{"formula": "monoclinic tungsten difluoride dioxide", "sg": "Cc", "case": "two-dimensional crystal, layer count 1", "xc": "r²SCAN+rVV10", "calculated energy band gap [eV]": 2.58}
{"formula": "tetragonal ordered YCd0.5Mg0.25Zn0.25AsO", "sg": "I-42m", "xc": "DFT (PBEsol)", "heat of formation [eV atom⁻¹]": -1.84}